Computed values

According to rVV10, WMo<sub>4</sub>S<sub>10</sub> [No. 8] has a cell volume per atom of 18 Å^3/atom.

At the GGA-PBEsol level, Ca<sub>2</sub>SiTe<sub>2</sub>Se<sub>2</sub> [No. 65] shows a cell volume per atom of 30 Å^3/atom.

At the MACE-MPA-0 (machine-learned potential) level, Pr2NBi [P4/nmm] shows a cell volume per atom of 27 Å^3/atom.

According to PET-OMAD-S (machine-learned potential), ScNb<sub>8</sub> [No. 139] has a cell volume per atom of 18 Å^3/atom.